{"formula": "Zr2AgCu", "sg": "P4mm", "xc": "PET-MAD-S 1.6 (machine-learned potential)", "incompressibility [GPa]": 101}
{"formula": "Na2MgCdAs2", "sg": "P-4m2", "xc": "PET-OMAD-S (machine-learned potential)", "incompressibility [GPa]": 35}
{"formula": "Mg3CdZn4Te8", "sg": "P3m1", "xc": "DFT (PBEsol)", "incompressibility [GPa]": 43}
{"formula": "HfMoC", "sg": "Fmmm", "xc": "PET-OMat-S (machine-learned potential)", "incompressibility [GPa]": 228}